Q: What does rVV10 give for Sn₂MnTe₄ (C2/m)?
A: The magnetic moment per atom is 0.54 μB/atom.

Task: estimate the r2SCAN result for Au₄In₇Cu (P4̄3m).
Answer: heat of formation -0.22 eV/atom

Task: estimate the HSE06 result for Zn₂GeTe₄ (I4̄2m) (-0.75% axial strain in the [100] direction).
Answer: calculated lowest direct band-gap energy E_dir 1.784 eV, total energy per atom referenced to zero strain 0.177 meV per atom and applied uniaxial stress (σ > 0 for tension) -0.241 GPa

Q: What does GLLB-SC give for In₂TeSe (Cm) (+3% axial strain in the [010] direction)?
A: The calculated band gap Eg is 0.71 eV.